Computed values

Compound  Symmetry  Method  Lowest zone-center optical phonon frequency (negative if imaginary) [cm^-1]
AlB2-type VB2  P6/mmm  AM05  489.1
SnTiSc2O7  Cm  MACE-MPA-0 (machine-learned potential)  86.47